Calculated properties

4H-silicon carbide, nearest-neighbor Mg_{Si}–V_{C} pair, ground-state structure at each charge state q
functional: hybrid DFT (HSE06)
remark: not checked against measurements
change in formation energy at a hydrostatic volume change of -1.5% (charge -1, Fermi level at the valence band top): 89 meV
change in formation energy at a hydrostatic volume change of +1.5% (charge -1, Fermi level at the valence band top): -100 meV
change in formation energy at -2% biaxial strain in the (001) plane (charge -1, Fermi level at the valence band top): -113 meV
change in formation energy at +2% biaxial strain in the (001) plane (charge -1, Fermi level at the valence band top): -208 meV
change in formation energy at -1% strain under uniaxial stress along [100] in the most favourable orientation (charge -1, Fermi level at the valence band top): -103 meV
change in formation energy at +1% strain under uniaxial stress along [100] in the most favourable orientation (charge -1, Fermi level at the valence band top): -68 meV

N2 adsorbate on Ir(111) predosed with 1.9 hfac per square nanometre, 1.61 nm² cell, hfac: hexafluoroacetylacetonate
functional: optB88-vdW//rev-vdW-DF2
remark: the same calculation in rev-vdW-DF2 missed its lab check on clean surfaces; the clean surface's cell may differ in width
change in adsorption energy from the clean surface (positive if weaker): 0.13 eV

bare θ-TaN(0001), ending in Ta, ordered monolayer of the carboxylic acid C5H10O2 (R-COOH → RCOO* + ½ H2, R = butyl)
functional: BEEF-vdW on rev-vdW-DF2 geometries
remark: this kind of calculation missed its lab check; at one density or more, a carboxylate has bent over, and binds through its carbon too
packing density with the lowest energy per molecule (out of 3.84, 4.48 and 5.38): 3.84 molecules/nm²

single oxygen vacancy flanked by 2 N that substitute for 2 O, near the interface of amorphous HfO2 on amorphous InGa3Zn2O8, distance from interface 1 into the amorphous InGa3Zn2O8: 0.7 Å
functional: hybrid DFT (HSE06)
remark: one site in one model; a nearby site is lower; a lower state of another sort isn't counted; a lower structure may be missing; involves a charge at which two N have bonded as N2 or its anion; the defect moves or rebonds away from this site; not checked against measurements
passivation reaction energy (negative if exothermic) exchanging atoms with N2 molecules and O2 molecules (Fermi level at mid-gap of amorphous InGa3Zn2O8): 1.52 eV

h-BN-like GaN with 8.33% In substitution on the cation sublattice, layers constrained to be planar, pinned to the wurtzite polymorph's (0001) surface mesh, biaxial in-plane strain of 0%, cation disorder from a single Ga44In4N48 SQS
functional: r2SCAN+rVV10
mean Bader charge of Ga: 1.69 e
mean Bader charge of In: 1.66 e
mean Bader charge of N: -1.69 e

gaseous methylhydrazine (MeNHNH2), N atom (bonded to 2 H and N), isolated molecule
functional: all-electron r2SCAN ΔSCF on r2SCAN+rVV10 geometries
core-level N 1s binding-energy shift (relative to N bonded to 3 H in gaseous NH3): 0.17 eV

zinc blende AlN co-doped with 8.33% Ga and 8.33% Lu on the cation sites, unstressed, disorder represented by a single Al40Ga4Lu4N48 quasirandom cell
functional: DFT (PBEsol)
remark: not checked against measurements
energy relative to the wurtzite phase: 47.7 meV per formula unit

hydroxylated wurtzite ZnO(10-10), with 3.0 terminal OH, 3.0 bridging OH and 3.0 H2O per nm² of surface, surface Zn atom (bonded to 4 O, and to O of the adsorbate; 1.4 Å below the adsorbate-free surface's top heavy atom) beside reacted acetic acid (split into C2H3O2 (on Zn) and H (on O)), areal coverage of 0.75 per square nanometer
functional: r2SCAN+rVV10
remark: other products may be lower
shortest bond length Zn-O: 1.99 Å
longest bond length Zn-O: 2.06 Å
bond length Zn-O (to the adsorbate): 2.20 Å

monoclinic ZrO2 in P21/c, Cl on O's site next to Ta on Zr's site, charge -1, spin 1/2, on the O site with 3 Zr at a mean 2.09 Å, about C1 symmetry, nucleus: Cl with 1 Ta at 2.39 Å, 2 Zr at 2.45 to 2.60 Å and 3 O at 2.62 to 2.73 Å, part of the defect, 2.39 Å from the atom with the most spin
functional: PBEsol on HSE06 geometries
remark: this charge is never the stable one; the isotropic part lacks core polarization; in a test radical the isotropic part was over 25% off the all-electron value
isotropic ³⁵Cl hyperfine coupling a: 1.78 MHz
axial ³⁵Cl hyperfine coupling b (A∥ = a + 2b): -0.68 MHz

zinc-blende indium phosphide in F-43m, In_{P}, charge +2, spin 1, about C3v symmetry, nucleus: In with 3 P at 2.52 to 2.55 Å and 1 In at 2.85 Å, 2.85 Å from the atom with the most spin, mean of 3 alike
functional: hybrid DFT (HSE06)
remark: the ground state is unsure; the isotropic part lacks core polarization
isotropic ¹¹⁵In hyperfine coupling a: 59.6 MHz
axial ¹¹⁵In hyperfine coupling b (A∥ = a + 2b): 45.3 MHz

α-cristobalite SiO2(101) surface with 4.9 single silanol groups per nm², gain peak (mostly the O-H stretch of weakly hydrogen-bonded OH bonded to Si) in the infrared difference spectrum (after less before, reacting groups only, field normal to the surface, 20 cm-1 line width) of the step Ga-O-H* + HfCl4 → Ga-O-HfCl3* + HCl (earlier: GaMe3 binds at O-H and loses Me as CH4, then H2O replaces the grafted group's Me with OH, releasing CH4 (twice)), simulation cell of 1.6 nm²
functional: r2SCAN+rVV10
remark: not checked against measurements; the product may have lower forms
infrared intensity gained (per cell, as that of one line of the same height): 20 km/mol

otherwise clean GaP(110), reaction AsH2C(CH3)3(g) + Cl* → AsHC(CH3)3* + HCl(g) (exchange with a surface group; the molecule's H atom bonds to the surface group's Cl atom, and the rest of the molecule stays on the surface) at a surface Ga atom, a neighbouring P bears H, 1.25 nm² cell
functional: r2SCAN+rVV10
remark: not checked against measurements; no saddle was found
activation barrier (from the adsorbed state): 1.90 eV

orthorhombic tantalum(V) nitride, Ir_{Ta}, site 8f (6 × N, mean bond length 2.09 Å)
functional: hybrid DFT (HSE06)
distance from the Ir atom to its nearest neighbour, N (charge +3): 1.96 Å
displacement of the Ir atom from the lattice site (charge +3): 0.10 Å
distance from the Ir atom to its nearest neighbour, N (charge +2): 1.97 Å
displacement of the Ir atom from the lattice site (charge +2): 0.26 Å
distance from the Ir atom to its nearest neighbour, N (charge 0): 1.84 Å
displacement of the Ir atom from the lattice site (charge 0): 0.16 Å

baddeleyite-type hafnium oxide, nearest-neighbor S_{O}–V_{Hf} pair, charge -1, spin 1/2, on the O site with 3 Hf at a mean 2.08 Å, about C1 symmetry, nucleus: Hf with 7 O at 1.98 to 2.24 Å, 3.82 Å from the atom with the most spin
functional: DD-PBE0 on HSE06 geometries
remark: this charge is never the stable one
net spin on the atom (in its Voronoi cell): 0.008 electrons

wurtzite gallium nitride, nearest-neighbor Sc_{Ga}–N_{i} pair, ground-state structure at each charge state q
functional: DFT (r2SCAN)
remark: not checked against measurements
lowest principal value of the elastic dipole (positive if it expands the crystal) (charge 0): 14.0 eV
middle principal value of the elastic dipole (positive if it expands the crystal) (charge 0): 17.1 eV
highest principal value of the elastic dipole (positive if it expands the crystal) (charge 0): 27.7 eV

GaAs(110) clean surface, reaction Ga(CH3)3(g) → Ga(CH3)2* + CH3* (dissociative adsorption; Ga(CH3)2 goes to the As atom and CH3 to the Ga atom) at two top atoms that face each other across a trough (bare Ga and bare As), surface supercell of 1.35 nm²
functional: r2SCAN+rVV10
zero-point correction to the reaction energy (from the separated reactants to the product): 0.03 eV

amorphous InGaZnO4 with a surface OH density of 6.9 nm⁻², C atom (in C12H33N4Zr; bonded to 2 H, N and C; one of 4 alike) of reacted Zr(NEtMe)4 (turned into C12H33N4Zr (with H from the slab, on Ga and O)), areal coverage of 0.43 per square nanometer
functional: r2SCAN ΔSCF on r2SCAN+rVV10 geometries
remark: its lab check passed, but had no case like this; one small patch, and a learned potential made the glass; the surface is metastable, as it has a lower form; other products may be lower
core-level C 1s binding energy (from the vacuum level of the adsorbate-free surface, calibrated to one measured line): 290.27 eV

gas-phase abstraction pathway from SiH2I2 + NH2 to SiHI2 + NH3
functional: ωB97M-V//ωB97X-D3(BJ)
Eckart tunneling factor at the highest transition state (100 °C): 1.5
Eckart tunneling factor at the highest transition state (200 °C): 1.3
Eckart tunneling factor at the highest transition state (300 °C): 1.2
Eckart tunneling factor at the highest transition state (400 °C): 1.1

h-boron nitride, B_{N}, at the measured lattice, charge -1, spin 1/2, about C3v symmetry, nucleus: B with 2 N at 1.46 Å and 1 B at 1.57 Å, 1.57 Å from the atom with the most spin, mean of 3 alike
functional: hybrid DFT (HSE06)
remark: in a test radical the isotropic part was over 25% off the all-electron value
principal ¹¹B hyperfine value (smallest in size): -2.58 MHz
principal ¹¹B hyperfine value (middle in size): -18.5 MHz
principal ¹¹B hyperfine value (largest in size): -20.5 MHz
core-polarization part of the isotropic ¹¹B hyperfine coupling: -6.03 MHz

Ga2O3 with an amorphous structure, one Kr atom, at one cell's bottleneck, in a ring of 5 Ga and 5 O atoms, centred 1.58 Å from the nearest atom of the undisturbed glass, closest contact Kr to Ga 2.58 Å
functional: r2SCAN+rVV10
remark: not checked against measurements; a learned potential made the glass; bonds of the glass change; a lower path may be missing
barrier to permeation (highest point of the easiest path through the glass, relative to the free gas): 4.50 eV
barrier to diffusion (highest point of the easiest path through the glass, relative to the lowest site): 2.91 eV
zero-point correction to the barrier to permeation: 0.02 eV

amorphous In-Zn-O with In:Zn = 2:1, O atom (bonded to 1 In and 3 Zn at 1.94 to 2.20 Å), sample 7, generated by quenching, no defect introduced
functional: HSE06 on r2SCAN geometries
remark: such values missed their lab check; a learned potential made the glass
quadrupole coupling C_Q of ¹⁷O: 3.92 MHz

model 2 of a 4H-SiC slab with SiO2-covered polar surfaces, C dangling bond (backed by three Si, a C adatom over a second-layer C) with added H (charge +2; 0.5 Å into the amorphous SiO2 from the interface at the Si face (0001) of 4H-SiC; nearest its centre are C at 0.5 Å, H at 0.5 Å and C at 2.0 Å) in a stack
functional: PBEsol on HSE06 geometries
remark: atoms' shifts narrowly missed their lab check; one small model of the interface; the defect has rebonded away from its first site
initial-state Si 2p binding-energy shift caused by the defect (one atom 3.7 Å from the defect's centre): 0.79 eV
initial-state Si 2p binding-energy shift caused by the defect (one atom 3.8 Å from the defect's centre): 0.66 eV
initial-state Si 2p binding-energy shift caused by the defect (one atom 3.9 Å from the defect's centre): 2.25 eV

WF6 adsorbed on the I-precovered (4.8 nm⁻²), Si-terminated (112) surface of tetragonal WSi2, A = 1.24 nm²
functional: rev-vdW-DF2
net Bader charge on the adsorbate: -0.16 e
work function change on adsorption: 0.34 eV
highest harmonic wavenumber of the adsorbate: 694 cm-1

gas-phase protolysis MoHCp(CO)3 + N2H4 → MoH(NH2NH)(CO)3 + CpH
functional: ωB97M-V//ωB97X-D3(BJ)
remark: this method missed its lab check on transition metals' reaction enthalpies
reaction enthalpy at 298 K: 159.3 kJ/mol
Gibbs energy of reaction at 100 °C and 1 bar: 152.5 kJ/mol
Gibbs energy of reaction at 200 °C and 1 bar: 150.5 kJ/mol
Gibbs energy of reaction at 300 °C and 1 bar: 148.5 kJ/mol
Gibbs energy of reaction at 400 °C and 1 bar: 146.5 kJ/mol

C diffusion within the Σ5 symmetric tilt grain boundary with (310) boundary plane and [001] tilt axis in fcc Cu
functional: DFT (r2SCAN)
remark: this method missed its lab check
migration barrier of the interstitial C (along [001]): 0.76 eV
migration barrier of the interstitial C (along [1-30]): 1.15 eV

Mo growth on Mo(111) by thermal ALD, half-cycle A: MoO2Br2, half-cycle B: NH3, doses: 10 Pa for 2 s then 100 Pa for 10 s, with 5 s purges
functional: a mean-field microkinetic model on r2SCAN+rVV10//rev-vdW-DF2 (worse than guessing on published processes)
remark: this model missed its lab check; a real surface may go on oxidising; saturation is unsure, as dense layers rebuild the surface; no growth of Mo, with solid MoO2 favoured; that may be false, as this functional puts deposition too far uphill
net Mo growth per cycle (100 °C): 0.00 atoms/nm²
net Mo growth per cycle (200 °C): 0.00 atoms/nm²
net Mo growth per cycle (300 °C): 0.00 atoms/nm²
net Mo growth per cycle (400 °C): 0.0071 atoms/nm²

Ge dangling bond, two Ge and one Si backbonds, near the SiO2/Si0.25Ge0.75(001) interface with relaxed Si0.25Ge0.75, 0.5 Å into the Si0.25Ge0.75 from interface 2, total charge 0, reaction: Ge• + HF → Ge-F + H
functional: LC-ωPBE
remark: one path at one site in one model; the released atom ends up bonded, not free; not checked against measurements
forward barrier: 1.42 eV
reverse barrier: 1.72 eV
reaction energy (final less initial state): -0.30 eV

amorphous Ga-Zn-O with Ga:Zn = 1:1, O atom (neighbours Ga at 1.85 Å (which has 4 O), Ga at 1.86 Å (5 O), Zn at 2.00 Å (4 O); 1.65 Å from the defect) at an O vacancy (charge +2; the missing O was bonded to 2 Ga and 1 Zn; nearest metals Zn at 1.8 Å, Ga at 2.0 Å, Ga at 2.4 Å, Ga at 3.0 Å and Zn at 3.2 Å), 1 eV line broadening, absolute energy scale set by the measured peak of ZnO
functional: LAK with a full core hole on r2SCAN geometries
remark: such values missed their lab check; a learned potential made the glass
onset of the O K-edge absorption (where the cross-section reaches 0.25 Mb): 532.35 eV
centroid of the O K-edge absorption (over 528 to 548 eV): 538.75 eV
peak energy of the O K-edge absorption (1st of 2 peaks): 533.6 eV
peak energy of the O K-edge absorption (2nd of 2 peaks): 540.1 eV

amorphous In-Ga-Zn-O (In:Ga:Zn = 3:1:1), O atom (bonded to 2 In and 1 Zn; 3.88 Å from the defect) at an O vacancy (charge +2; the missing O was bonded to 3 In and 1 Zn; nearest metals In at 2.2 Å, In at 2.4 Å, Zn at 2.7 Å, In at 2.7 Å and Zn at 2.9 Å)
functional: DFT (r2SCAN)
remark: such values missed their lab check; a learned potential made the glass
quadrupole coupling C_Q of ¹⁷O: 6.05 MHz
field-gradient asymmetry η: 0.08

hydroxylated (0001) surface of α-Al2O3 at a bridging OH coverage of 15.3 nm⁻², band of the C-O stretch of CO bonded to Ru (the higher in wavenumber of 2 such; one mode per cell) at the reacting site after the step Ru(chd)(CO)3 → Ru(chd)(CO)2* + CO (chd = 1,3-cyclohexadiene), simulation cell of 1.4 nm²
functional: r2SCAN+rVV10
remark: the product may have lower forms
mean length of the stretching bonds: 1.158 Å
Cartesian force constant between the bond's two atoms (along the bond): 94.4 eV/Å²

wurtzite aluminum nitride in P63mc, Sb_{N}, charge -1, spin 1/2, about Cs symmetry, nucleus: Al with 4 N at 1.86 to 1.93 Å and 1 Al at 2.63 Å, 2.63 Å from the atom with the most spin, mean of 2 alike
functional: PBEsol on HSE06 geometries
remark: the isotropic part lacks core polarization
isotropic ²⁷Al hyperfine coupling a: 17.7 MHz
axial ²⁷Al hyperfine coupling b (A∥ = a + 2b): 6.89 MHz

polar orthorhombic (Pca21) Hf0.5Zr0.5O2 with N on 3.12% of the anion sites and compensating vacancies on 1.56% of the O sites, (001) film at -2% biaxial strain, one quasi-random Hf16Zr16O61N2 cell
functional: DFT (PBEsol)
remark: not checked against measurements
lattice constant a: 5.134 Å
lattice constant b: 4.935 Å
lattice constant c: 5.144 Å